Relaxed structures from a DFT study of Hf on Al's site next to interstitial H in AlN (P63mc)

They can include metastable forms and reference structures, such as a clean host or a free molecule. Learned potentials proposed many of the starting structures, and made any amorphous part.

A periodic cell (Al149HHfN150, charge +2), relaxed in HSE06:
301
Lattice="15.5237 0 0 -7.7618 13.4439 0 0 0 14.9044" pbc="T T T"
H 4.217 13.19 1.487
N 3.366 12.699 1.787
N 0.006 1.797 1.893
N 3.1 1.796 1.892
N 6.187 1.813 1.889
N 9.297 1.796 1.895
N 12.435 1.808 1.889
N -1.546 4.483 1.89
N 1.552 4.477 1.892
N 4.652 4.479 1.891
N 7.754 4.485 1.892
N 10.866 4.478 1.896
N 3.11 7.142 1.889
N -3.105 7.169 1.894
N -0.006 7.151 1.891
N 6.208 7.162 1.892
N 9.313 7.17 1.894
N 1.554 9.754 1.86
N 4.651 9.843 1.895
N -4.659 9.86 1.894
N -1.55 9.861 1.894
N 7.758 9.861 1.896
N -6.205 12.553 1.89
N -3.125 12.553 1.891
N -0.09 12.603 1.86
N 6.23 12.555 1.889
Hf 1.626 11.695 2.354
Al 1.557 0.9 2.482
Al 4.642 0.903 2.482
Al 14.002 0.915 2.499
Al 7.715 0.959 2.496
Al 0.005 3.589 2.482
Al 3.102 3.584 2.481
Al 6.197 3.6 2.484
Al 9.3 3.616 2.484
Al 12.434 3.615 2.482
Al -1.559 6.267 2.483
Al 1.55 6.258 2.482
Al 4.663 6.257 2.484
Al 7.763 6.275 2.482
Al 10.865 6.278 2.481
Al -0.039 8.913 2.49
Al 3.134 8.892 2.496
Al 6.229 8.936 2.484
Al -3.115 8.957 2.481
Al 9.316 8.96 2.481
Al -4.667 11.65 2.483
Al -1.616 11.643 2.49
Al 7.794 11.651 2.482
Al 10.865 1.085 2.556
Al 4.819 11.557 2.556
N 1.551 0.896 4.379
N 4.657 0.896 4.379
N 7.761 0.899 4.382
N 10.862 0.902 4.401
N 13.969 0.896 4.388
N -0.002 3.585 4.379
N 3.104 3.585 4.378
N 6.209 3.586 4.38
N 9.313 3.582 4.379
N 12.418 3.583 4.378
N -1.553 6.275 4.379
N 1.552 6.275 4.379
N 4.657 6.274 4.38
N 7.762 6.275 4.377
N 10.866 6.274 4.377
N -3.102 8.965 4.377
N 0.003 8.966 4.378
N 3.105 8.962 4.382
N 6.206 8.964 4.379
N 9.313 8.963 4.377
N 4.659 11.646 4.401
N -4.657 11.651 4.379
N -1.548 11.654 4.378
N 1.57 11.662 4.392
N 7.759 11.653 4.378
Al 0.008 1.798 4.973
Al 3.102 1.795 4.968
Al 6.197 1.801 4.977
Al 9.298 1.808 4.999
Al 12.435 1.808 4.995
Al -1.549 4.484 4.971
Al 1.552 4.479 4.968
Al 4.654 4.48 4.97
Al 7.758 4.486 4.971
Al 10.866 4.487 4.97
Al -3.107 7.17 4.968
Al -0.001 7.162 4.973
Al 3.105 7.156 4.977
Al 6.211 7.165 4.971
Al 9.314 7.171 4.967
Al 1.553 9.828 4.996
Al 4.662 9.839 4.999
Al -4.658 9.858 4.968
Al -1.557 9.857 4.975
Al 7.766 9.857 4.97
Al -6.206 12.55 4.971
Al -3.113 12.551 4.973
Al -0.027 12.565 4.996
Al 3.137 12.567 5.027
Al 6.23 12.555 4.995
N -0.001 1.793 6.866
N 3.105 1.793 6.863
N 6.211 1.792 6.868
N 9.313 1.791 6.883
N 12.417 1.792 6.88
N -1.553 4.482 6.864
N 1.552 4.482 6.863
N 4.657 4.482 6.865
N 7.762 4.481 6.864
N 10.866 4.481 6.864
N -3.105 7.171 6.862
N 0.001 7.174 6.866
N 3.104 7.173 6.868
N 6.209 7.171 6.864
N 9.314 7.171 6.862
N -4.657 9.859 6.862
N -1.55 9.861 6.868
N 1.554 9.864 6.876
N 4.655 9.86 6.883
N 7.761 9.86 6.864
N -6.21 12.548 6.864
N -3.102 12.548 6.866
N 0.004 12.548 6.876
N 6.208 12.547 6.88
N 3.108 12.55 6.893
Al 1.554 0.897 7.453
Al 4.654 0.898 7.454
Al 7.756 0.9 7.47
Al 10.867 0.905 7.481
Al 13.977 0.9 7.464
Al 0.001 3.587 7.453
Al 3.104 3.585 7.451
Al 6.208 3.588 7.454
Al 9.313 3.594 7.459
Al 12.419 3.593 7.458
Al -1.554 6.275 7.452
Al 1.551 6.271 7.454
Al 4.659 6.272 7.454
Al 7.763 6.275 7.452
Al 10.866 6.277 7.451
Al -3.108 8.962 7.452
Al -0.004 8.96 7.463
Al 3.105 8.957 7.47
Al 6.216 8.958 7.459
Al 9.316 8.962 7.451
Al -4.658 11.65 7.452
Al 4.664 11.649 7.481
Al 7.769 11.648 7.458
Al -1.557 11.65 7.463
Al 1.551 11.651 7.479
N 1.552 0.897 9.348
N 4.656 0.897 9.348
N 0 3.586 9.348
N 3.104 3.585 9.347
N 6.21 3.586 9.349
N -1.553 6.276 9.347
N 1.552 6.273 9.348
N 4.657 6.275 9.349
N 7.762 6.275 9.347
N 10.866 6.275 9.347
N -3.105 8.963 9.347
N 9.315 8.963 9.347
N -4.657 11.651 9.347
N 7.76 0.894 9.363
N 10.867 0.894 9.376
N 13.973 0.898 9.355
N 9.314 3.589 9.351
N 12.418 3.589 9.351
N 0.001 8.964 9.358
N 3.101 8.963 9.363
N 6.212 8.962 9.351
N -1.551 11.653 9.358
N 1.553 11.653 9.377
N 4.655 11.653 9.376
N 7.764 11.65 9.351
Al 0.005 1.796 9.935
Al 3.103 1.795 9.933
Al 6.202 1.797 9.935
Al 9.308 1.803 9.936
Al 12.427 1.801 9.936
Al -1.55 4.484 9.933
Al 1.553 4.48 9.933
Al 4.655 4.481 9.932
Al 7.759 4.485 9.934
Al 10.866 4.487 9.935
Al -3.106 7.17 9.932
Al -0.001 7.165 9.933
Al 3.104 7.162 9.935
Al 6.211 7.167 9.934
Al 9.314 7.171 9.933
Al 4.662 9.85 9.936
Al -4.658 9.858 9.932
Al -1.558 9.856 9.934
Al 1.55 9.854 9.949
Al 7.766 9.857 9.935
Al -6.206 12.549 9.933
Al -0.006 12.549 9.949
Al -3.11 12.55 9.933
Al 6.221 12.552 9.936
Al 3.104 12.548 9.96
N 0.002 1.795 11.833
N 3.103 1.794 11.831
N 6.204 1.796 11.832
N 9.308 1.803 11.832
N 12.428 1.801 11.832
N -1.55 4.484 11.83
N 1.552 4.481 11.831
N 4.655 4.481 11.829
N 7.759 4.484 11.832
N 10.866 4.484 11.833
N -3.106 7.17 11.83
N -0.001 7.166 11.83
N 3.104 7.165 11.832
N 6.21 7.168 11.832
N 9.314 7.171 11.831
N 4.662 9.849 11.832
N -4.658 9.859 11.83
N -1.557 9.857 11.832
N 7.763 9.858 11.833
N -6.207 12.55 11.83
N -3.11 12.55 11.83
N 6.221 12.552 11.832
N 1.55 9.857 11.86
N -0.003 12.548 11.86
N 3.101 12.546 11.89
Al 1.554 0.898 12.414
Al 4.651 0.899 12.414
Al 7.754 0.913 12.406
Al 10.868 0.933 12.387
Al 13.979 0.902 12.411
Al 0.002 3.587 12.414
Al 3.104 3.585 12.414
Al 6.206 3.591 12.413
Al 9.311 3.598 12.415
Al 12.422 3.599 12.41
Al -1.556 6.273 12.412
Al 1.551 6.269 12.414
Al 4.659 6.269 12.413
Al 7.763 6.275 12.415
Al 10.865 6.278 12.415
Al -0.016 8.949 12.406
Al 3.115 8.948 12.406
Al -3.112 8.959 12.415
Al 6.219 8.954 12.415
Al 9.316 8.961 12.415
Al -4.66 11.65 12.412
Al -1.573 11.645 12.406
Al 1.534 11.641 12.416
Al 4.689 11.635 12.387
Al 7.775 11.648 12.41
N 1.551 0.896 14.314
N 4.655 0.896 14.314
N 7.758 0.913 14.309
N 10.87 0.927 14.292
N 13.97 0.896 14.318
N -0.001 3.585 14.314
N 3.104 3.585 14.313
N 6.208 3.591 14.311
N 9.313 3.591 14.317
N 12.42 3.6 14.311
N -1.557 6.274 14.311
N 1.551 6.273 14.314
N 4.66 6.271 14.311
N 7.763 6.275 14.314
N 10.865 6.276 14.315
N -3.109 8.961 14.315
N -0.017 8.95 14.307
N 3.117 8.952 14.309
N 6.214 8.959 14.317
N 9.315 8.961 14.315
N -4.66 11.648 14.311
N -1.572 11.644 14.307
N 4.685 11.64 14.292
N 7.774 11.646 14.31
N 1.542 11.646 14.4
Al 3.135 12.566 14.661
Al 1.546 9.79 14.841
Al -0.063 12.578 14.841
Al 0.007 1.797 14.898
Al 3.101 1.796 14.898
Al 6.193 1.808 14.893
Al 9.308 1.809 14.885
Al 12.434 1.824 14.875
Al -1.547 4.487 14.895
Al 1.553 4.478 14.898
Al 4.654 4.48 14.897
Al 7.756 4.488 14.896
Al 10.865 4.491 14.897
Al 3.11 7.149 14.893
Al -3.108 7.169 14.898
Al -0.007 7.153 14.895
Al 6.212 7.163 14.896
Al 9.314 7.171 14.899
Al 4.668 9.846 14.885
Al -4.661 9.858 14.898
Al -1.565 9.852 14.894
Al 7.769 9.854 14.897
Al -6.202 12.55 14.895
Al 6.244 12.546 14.875
Al -3.124 12.551 14.895

A periodic cell (Al149HHfN150), relaxed in HSE06:
301
Lattice="15.5237 0 0 -7.7618 13.4439 0 0 0 14.9044" pbc="T T T"
Al 9.351 1.73 0.031
Al 0.006 1.797 0
Al 3.096 1.796 -0.001
Al -1.546 4.485 0
Al 1.551 4.481 -0.001
Al 4.647 4.497 0.002
Al 7.773 4.472 -0.001
Al 10.866 4.471 0.002
Al -3.116 7.151 0
Al -0.002 7.162 -0.001
Al 3.113 7.155 0.002
Al 9.311 7.165 -0.001
Al -1.589 9.813 0
Al 4.654 9.874 -0.001
Al 7.755 9.86 -0.001
Al -6.232 12.549 0
Al -3.163 12.54 0
Al 3.068 12.612 0.031
Al 6.2 12.554 0.002
H 9.33 0.01 0.611
N 0.004 1.796 1.898
N 3.107 1.793 1.897
N 6.214 1.792 1.891
N 12.424 1.796 1.896
N -1.548 4.484 1.898
N 1.554 4.483 1.897
N 4.656 4.483 1.9
N 7.76 4.487 1.901
N 10.874 4.489 1.903
N -3.105 7.167 1.898
N 0.001 7.173 1.897
N 3.105 7.169 1.9
N 6.208 7.17 1.896
N 9.314 7.171 1.898
N -4.66 9.858 1.898
N -1.561 9.851 1.899
N 1.554 9.864 1.891
N 4.66 9.856 1.901
N 7.762 9.859 1.898
N -6.212 12.55 1.898
N -3.117 12.545 1.899
N 6.219 12.551 1.903
N 9.322 1.831 1.952
N -0.034 12.529 2.007
N 3.142 12.536 1.952
Al 1.552 0.897 2.484
Al 4.658 0.896 2.486
Al 7.774 0.923 2.525
Al 10.874 0.901 2.504
Al 13.974 0.898 2.483
Al 0.002 3.587 2.483
Al 3.104 3.586 2.484
Al 6.211 3.59 2.486
Al 9.319 3.609 2.499
Al 12.422 3.587 2.483
Al -1.552 6.274 2.484
Al 1.553 6.274 2.484
Al 4.659 6.275 2.486
Al 7.76 6.277 2.482
Al 10.867 6.276 2.485
Al -3.114 8.954 2.488
Al 0 8.965 2.486
Al 3.11 8.963 2.486
Al 6.21 8.96 2.482
Al 9.311 8.961 2.484
Al -4.669 11.649 2.488
Al -1.593 11.629 2.524
Al 1.581 11.649 2.525
Al 4.68 11.644 2.499
Al 7.763 11.651 2.485
N 1.554 0.896 4.381
N 4.659 0.895 4.385
N 7.76 0.903 4.41
N 10.871 0.9 4.402
N 13.975 0.898 4.382
N 0.002 3.587 4.38
N 3.105 3.586 4.38
N 6.209 3.585 4.384
N 9.315 3.598 4.398
N 12.421 3.588 4.382
N -1.552 6.276 4.381
N 1.552 6.274 4.38
N 4.658 6.275 4.382
N 7.761 6.277 4.381
N 10.866 6.278 4.383
N -3.107 8.961 4.385
N -0.001 8.966 4.385
N 3.104 8.963 4.384
N 6.211 8.961 4.381
N 9.313 8.963 4.382
N -1.568 11.643 4.41
N 1.557 11.647 4.41
N 4.669 11.646 4.398
N -4.66 11.651 4.385
N 7.765 11.65 4.383
Al 0.002 1.794 4.966
Al 3.103 1.794 4.966
Al 6.205 1.797 4.981
Al 9.319 1.803 4.975
Al 12.426 1.797 4.97
Al -1.55 4.483 4.966
Al 1.553 4.482 4.966
Al 4.656 4.483 4.966
Al 7.76 4.488 4.971
Al 10.871 4.487 4.97
Al -3.106 7.169 4.969
Al 0 7.169 4.966
Al 3.105 7.169 4.966
Al 6.21 7.171 4.968
Al 9.313 7.171 4.968
Al -4.66 9.858 4.97
Al -1.557 9.852 4.982
Al 1.554 9.854 4.981
Al 4.661 9.855 4.971
Al 7.761 9.858 4.968
Al -6.212 12.548 4.969
Al -3.114 12.548 4.982
Al -0.005 12.546 4.973
Al 3.115 12.547 4.975
Al 6.216 12.549 4.97
N 0.003 1.795 6.862
N 3.103 1.794 6.862
N 6.207 1.795 6.876
N 9.313 1.795 6.873
N 12.425 1.797 6.865
N -1.55 4.483 6.862
N 1.553 4.482 6.863
N 4.655 4.483 6.862
N 7.759 4.486 6.865
N 10.87 4.485 6.865
N -3.105 7.17 6.866
N 0 7.168 6.862
N 3.104 7.169 6.862
N 6.21 7.171 6.866
N 9.313 7.17 6.866
N -4.66 9.858 6.867
N -1.555 9.857 6.876
N 1.552 9.856 6.876
N 4.659 9.855 6.865
N 7.761 9.859 6.866
N -6.211 12.548 6.866
N -3.109 12.547 6.876
N -0.003 12.546 6.874
N 3.106 12.546 6.873
N 6.214 12.549 6.865
Al 1.551 0.897 7.45
Al 10.872 0.9 7.442
Al 13.976 0.897 7.448
Al 0.001 3.586 7.449
Al 3.104 3.586 7.449
Al 6.209 3.592 7.449
Al 9.315 3.592 7.446
Al 12.421 3.59 7.448
Al -1.553 6.273 7.45
Al 1.552 6.273 7.449
Al 4.657 6.275 7.449
Al 3.11 8.959 7.449
Al 4.663 11.649 7.446
Al 4.65 0.898 7.45
Al 7.761 0.895 7.455
Al 7.761 6.276 7.454
Al 10.865 6.275 7.453
Al -3.11 8.959 7.454
Al -0.002 8.957 7.45
Al 6.21 8.962 7.454
Al 9.311 8.962 7.453
Al -4.663 11.649 7.454
Al -1.554 11.651 7.458
Al 1.551 11.652 7.455
Al 7.761 11.651 7.453
N 1.551 0.896 9.347
N 4.647 0.896 9.342
N 10.875 0.902 9.334
N 13.977 0.895 9.342
N 0 3.586 9.346
N 3.104 3.586 9.346
N 6.209 3.594 9.342
N 9.314 3.593 9.339
N 12.42 3.592 9.342
N -1.553 6.274 9.347
N 1.552 6.273 9.346
N 4.658 6.275 9.345
N 10.864 6.274 9.349
N -3.111 8.959 9.349
N -0.005 8.955 9.342
N 3.112 8.958 9.342
N -4.664 11.648 9.349
N 4.663 11.648 9.339
N 7.76 11.65 9.349
N 7.759 0.894 9.361
N 7.761 6.275 9.352
N 6.209 8.962 9.352
N 9.311 8.961 9.35
N -1.554 11.651 9.364
N 1.548 11.651 9.361
Al 0 1.794 9.933
Al 3.099 1.795 9.934
Al 6.194 1.803 9.911
Al 9.326 1.802 9.912
Al 12.429 1.799 9.919
Al -1.552 4.482 9.933
Al 1.552 4.481 9.933
Al 4.655 4.485 9.931
Al 7.764 4.482 9.937
Al 10.866 4.481 9.935
Al -3.107 7.166 9.935
Al -0.001 7.165 9.934
Al 3.106 7.167 9.931
Al 6.209 7.171 9.937
Al 9.313 7.169 9.937
Al -1.556 9.848 9.926
Al 1.553 9.841 9.911
Al -4.662 9.857 9.936
Al 4.658 9.862 9.937
Al 7.76 9.859 9.938
Al -6.215 12.548 9.935
Al -0.003 12.547 9.949
Al 6.209 12.548 9.935
Al -3.117 12.551 9.926
Al 3.118 12.554 9.912
N 0.004 1.796 11.829
N 3.098 1.795 11.831
N 6.179 1.812 11.796
N 9.33 1.802 11.797
N 12.44 1.805 11.805
N -1.549 4.484 11.829
N 1.552 4.482 11.831
N 4.651 4.486 11.827
N 7.765 4.477 11.836
N 10.867 4.478 11.832
N -3.108 7.162 11.831
N -0.001 7.164 11.831
N 3.106 7.163 11.827
N 6.209 7.171 11.835
N 9.313 7.168 11.834
N -1.559 9.841 11.821
N 1.554 9.824 11.796
N -4.662 9.857 11.834
N 4.655 9.865 11.836
N 7.759 9.86 11.834
N -6.219 12.549 11.831
N -3.124 12.552 11.821
N 3.12 12.558 11.797
N 6.207 12.55 11.832
N -0.003 12.547 11.891
Al 7.752 0.96 12.336
Al 1.601 11.612 12.336
Al 1.548 0.897 12.418
Al 4.649 0.9 12.41
Al 10.89 0.911 12.387
Al 13.975 0.9 12.416
Al 0 3.586 12.417
Al 3.103 3.588 12.417
Al 6.202 3.597 12.413
Al 9.321 3.578 12.436
Al 12.424 3.587 12.416
Al -1.554 6.271 12.418
Al 1.553 6.272 12.417
Al 4.657 6.274 12.418
Al 7.762 6.271 12.422
Al 10.863 6.267 12.421
Al -3.116 8.95 12.418
Al -0.001 8.954 12.41
Al 3.111 8.951 12.413
Al 6.206 8.965 12.422
Al 9.308 8.96 12.421
Al -4.674 11.649 12.418
Al -1.598 11.626 12.388
Al 4.653 11.662 12.436
Al 7.754 11.653 12.421
N 7.706 1.079 14.203
N 1.682 11.513 14.203
N 1.552 0.896 14.317
N 4.648 0.894 14.315
N 10.947 0.943 14.251
N 13.992 0.902 14.315
N 0.004 3.588 14.316
N 3.103 3.587 14.317
N 6.19 3.623 14.311
N 9.325 3.567 14.333
N 12.433 3.601 14.315
N -1.553 6.275 14.317
N 1.553 6.272 14.317
N 4.658 6.275 14.315
N 7.762 6.27 14.319
N 10.859 6.264 14.318
N -3.131 8.933 14.315
N 3.127 8.927 14.311
N -0.007 8.957 14.315
N 6.206 8.965 14.319
N 9.304 8.957 14.318
N -4.696 11.645 14.315
N -1.683 11.576 14.281
N 4.646 11.671 14.333
N 7.749 11.651 14.318
Hf 0.074 12.591 14.832
Al 12.448 1.81 14.893
Al 6.166 1.854 14.894
Al 6.21 7.171 14.902
Al 1.583 9.791 14.894
Al -4.671 9.851 14.902

A periodic cell (Al149HHfN150, charge -1, net moment 1 μB), relaxed in HSE06:
301
Lattice="15.5237 0 0 -7.7618 13.4439 0 0 0 14.9044" pbc="T T T"
Al 0.001 1.794 0.002
Al 3.102 1.791 0.001
Al 6.197 1.809 0.003
Al 9.321 1.777 -0.001
Al 12.415 1.781 0.001
Al -1.549 4.485 0.001
Al 4.653 4.479 0.005
Al 7.759 4.483 0
Al 10.868 4.478 0.001
Al 3.054 7.146 0.018
Al 0.065 7.21 0.023
Al 6.186 7.186 0.001
Al 9.31 7.171 0
Al -4.681 9.861 0.002
Al 4.627 9.927 0.026
Al 7.755 9.864 0.005
Al 3.112 12.454 0.025
Al -6.207 12.552 0.001
Al -3.118 12.554 0
H 3.123 10.741 0.603
N 0.003 1.792 1.901
N 3.104 1.791 1.9
N 6.206 1.793 1.902
N 9.311 1.798 1.903
N 12.425 1.799 1.903
N -1.555 4.474 1.902
N 1.553 4.481 1.898
N 4.66 4.472 1.906
N 7.762 4.479 1.899
N 10.866 4.481 1.901
N -0.019 7.15 1.938
N -3.109 7.169 1.901
N 3.124 7.156 1.936
N 6.218 7.163 1.906
N 9.316 7.17 1.9
N -4.658 9.861 1.901
N -1.555 9.855 1.894
N 7.776 9.861 1.907
N -6.207 12.55 1.9
N -3.105 12.548 1.9
N 6.213 12.549 1.898
N 0 12.552 1.898
N 4.699 9.841 1.957
N 3.113 12.585 1.951
N 1.54 9.86 2.076
Al 1.552 0.897 2.484
Al 4.656 0.896 2.484
Al 7.762 0.9 2.484
Al 10.871 0.916 2.493
Al 13.971 0.896 2.483
Al 0 3.586 2.483
Al 3.104 3.585 2.483
Al 6.211 3.583 2.486
Al 9.313 3.586 2.483
Al 12.42 3.585 2.483
Al -1.563 6.262 2.489
Al 1.553 6.278 2.492
Al 4.67 6.265 2.494
Al 7.766 6.27 2.482
Al 10.865 6.273 2.482
Al -0.019 8.936 2.522
Al 3.134 8.949 2.541
Al -3.107 8.96 2.482
Al 6.234 8.952 2.5
Al 9.319 8.961 2.486
Al -1.548 11.647 2.481
Al 4.658 11.649 2.5
Al -4.657 11.652 2.484
Al 1.564 11.682 2.527
Al 7.762 11.652 2.483
N 1.553 0.896 4.382
N 4.657 0.896 4.382
N 7.76 0.9 4.384
N 10.868 0.911 4.396
N 13.972 0.898 4.383
N -0.001 3.584 4.382
N 3.105 3.583 4.383
N 6.213 3.583 4.384
N 9.314 3.587 4.383
N 12.417 3.586 4.383
N -1.563 6.266 4.392
N 1.553 6.27 4.396
N 4.668 6.266 4.396
N 7.768 6.27 4.383
N 10.864 6.272 4.382
N -3.108 8.962 4.383
N -0.019 8.953 4.417
N 3.119 8.954 4.428
N 6.226 8.955 4.402
N 9.319 8.959 4.384
N -4.657 11.651 4.381
N -1.552 11.65 4.384
N 1.55 11.67 4.42
N 4.662 11.654 4.402
N 7.765 11.652 4.383
Al 0 1.793 4.965
Al 3.104 1.792 4.966
Al 6.209 1.793 4.967
Al 9.313 1.797 4.97
Al 12.421 1.797 4.97
Al -1.556 4.477 4.969
Al 1.552 4.477 4.966
Al 4.66 4.476 4.969
Al 7.764 4.481 4.97
Al 10.866 4.481 4.969
Al -3.109 7.168 4.968
Al -0.008 7.16 4.974
Al 3.111 7.159 4.978
Al 6.218 7.164 4.973
Al 9.315 7.168 4.97
Al -4.658 9.858 4.967
Al -1.561 9.858 4.978
Al 1.549 9.859 4.957
Al 4.672 9.857 4.977
Al 7.77 9.859 4.97
Al -6.208 12.548 4.966
Al -3.106 12.548 4.963
Al -0.005 12.554 4.978
Al 3.109 12.559 4.974
Al 6.215 12.551 4.969
N 0.001 1.792 6.862
N 3.104 1.791 6.863
N 6.207 1.794 6.864
N 9.312 1.797 6.866
N 12.421 1.796 6.866
N -1.555 4.477 6.865
N 1.552 4.473 6.862
N 4.658 4.475 6.864
N 7.762 4.481 6.869
N 10.865 4.481 6.869
N -3.11 7.169 6.865
N -0.005 7.165 6.871
N 3.107 7.163 6.875
N 6.216 7.165 6.867
N 9.314 7.169 6.869
N -4.66 9.86 6.864
N -1.56 9.86 6.873
N 1.55 9.859 6.864
N 4.664 9.859 6.874
N 7.768 9.86 6.865
N -6.208 12.549 6.863
N -3.11 12.55 6.859
N -0.006 12.553 6.873
N 3.106 12.553 6.871
N 6.217 12.552 6.864
Al 1.552 0.896 7.449
Al 4.656 0.897 7.449
Al 10.866 0.902 7.449
Al 13.972 0.9 7.449
Al -0.003 3.583 7.449
Al 3.106 3.582 7.449
Al -1.559 6.27 7.449
Al 1.549 6.266 7.441
Al 4.664 6.268 7.447
Al -3.112 8.959 7.45
Al -0.001 8.962 7.445
Al 3.103 8.963 7.443
Al 6.218 8.958 7.445
Al -4.659 11.652 7.449
Al -1.56 11.655 7.444
Al 1.551 11.651 7.445
Al 4.662 11.657 7.441
Al 7.765 11.651 7.449
Al 7.761 0.903 7.451
Al 6.21 3.584 7.454
Al 9.314 3.586 7.458
Al 12.418 3.585 7.456
Al 7.763 6.272 7.459
Al 10.865 6.273 7.457
Al 9.315 8.961 7.454
N 1.551 0.897 9.346
N 4.655 0.898 9.345
N 7.76 0.906 9.343
N 10.865 0.903 9.342
N 13.97 0.903 9.342
N -0.006 3.583 9.343
N 3.107 3.583 9.343
N -1.561 6.27 9.341
N 1.546 6.263 9.329
N 4.667 6.267 9.337
N -3.116 8.957 9.342
N -0.004 8.964 9.348
N 3.103 8.962 9.346
N 6.219 8.956 9.335
N 7.766 11.649 9.342
N -4.66 11.651 9.345
N -1.564 11.658 9.331
N 1.548 11.651 9.347
N 4.663 11.661 9.33
N 6.21 3.586 9.35
N 9.313 3.586 9.355
N 12.416 3.585 9.353
N 7.762 6.273 9.357
N 10.864 6.272 9.354
N 9.312 8.96 9.35
Al -0.002 1.793 9.935
Al 3.103 1.793 9.935
Al 6.207 1.795 9.936
Al 9.315 1.792 9.942
Al 12.416 1.792 9.941
Al -1.555 4.482 9.94
Al 1.55 4.473 9.925
Al 4.657 4.481 9.937
Al 7.761 4.481 9.943
Al 10.865 4.481 9.943
Al -3.106 7.168 9.941
Al -0.004 7.16 9.916
Al 3.105 7.152 9.9
Al 6.207 7.171 9.943
Al 9.313 7.17 9.943
Al -4.662 9.859 9.936
Al -1.568 9.866 9.91
Al 1.55 9.859 9.936
Al 4.672 9.866 9.9
Al 7.76 9.858 9.938
Al -6.211 12.548 9.935
Al -3.111 12.55 9.933
Al -0.013 12.555 9.912
Al 3.109 12.553 9.917
Al 6.216 12.553 9.921
N 0 1.793 11.829
N 3.102 1.792 11.83
N 6.202 1.798 11.831
N 9.315 1.788 11.84
N 12.416 1.79 11.837
N -1.555 4.481 11.837
N 1.549 4.463 11.813
N 4.655 4.479 11.833
N 7.76 4.482 11.84
N 10.865 4.48 11.839
N 3.103 7.134 11.776
N -3.103 7.169 11.839
N -0.003 7.156 11.8
N 6.201 7.175 11.843
N 9.312 7.17 11.84
N -4.668 9.861 11.83
N -1.587 9.876 11.79
N 4.684 9.874 11.776
N 7.76 9.861 11.833
N -6.209 12.55 11.83
N -3.117 12.554 11.828
N -0.031 12.563 11.794
N 3.112 12.551 11.801
N 6.228 12.561 11.805
N 1.552 9.854 11.858
Al 3.159 8.928 12.312
Al 1.55 0.897 12.419
Al 4.653 0.899 12.42
Al 7.754 0.9 12.421
Al 10.868 0.882 12.443
Al 13.973 0.897 12.419
Al -0.001 3.583 12.42
Al 3.102 3.584 12.419
Al 6.205 3.588 12.425
Al 9.314 3.581 12.428
Al 12.419 3.582 12.428
Al -1.543 6.276 12.441
Al 1.549 6.258 12.394
Al 4.646 6.272 12.436
Al 7.754 6.277 12.429
Al 10.867 6.273 12.428
Al -3.117 8.965 12.419
Al -0.054 8.952 12.361
Al 6.202 8.974 12.44
Al 9.306 8.964 12.425
Al -4.663 11.653 12.42
Al -1.563 11.656 12.408
Al 1.534 11.694 12.371
Al 4.675 11.663 12.388
Al 7.762 11.655 12.418
N 3.306 8.829 14.153
N -0.189 8.931 14.207
N 1.475 11.808 14.219
N 1.553 0.897 14.318
N 4.651 0.9 14.319
N 7.736 0.934 14.317
N 10.874 0.873 14.336
N 13.983 0.91 14.317
N -0.005 3.573 14.317
N 3.106 3.572 14.318
N 6.204 3.591 14.32
N 9.314 3.582 14.324
N 12.418 3.582 14.323
N 1.545 6.208 14.271
N -1.535 6.271 14.335
N 4.647 6.252 14.332
N 7.753 6.278 14.325
N 10.866 6.272 14.323
N -3.154 8.963 14.315
N 6.212 8.984 14.335
N 9.302 8.963 14.321
N -4.663 11.654 14.318
N -1.58 11.665 14.31
N 4.737 11.703 14.25
N 7.779 11.657 14.317
Al 1.547 4.462 14.897
Al -3.093 7.169 14.902
Hf 1.661 9.767 14.877
Al -1.611 9.866 14.889
Al -0.037 12.589 14.893
Al 6.231 12.565 14.894
